crystal, case, theory, remark, tin-119 hyperfine tensor eigenvalue with the smallest absolute value [MHz], intermediate-magnitude principal component of the tin-119 hyperfine interaction [MHz], A(¹¹⁹Sn) principal value (largest in magnitude) [MHz]
cassiterite (SnO2), "Sn-site Re, charge +2, spin 1/2, about D2h symmetry, nucleus: Sn with 6 O at 2.04 to 2.14 Å, 3.22 Å from the atom with the most spin, mean of 2 alike", hybrid DFT (HSE06), the isotropic part lacks core polarization, -849, -854, -919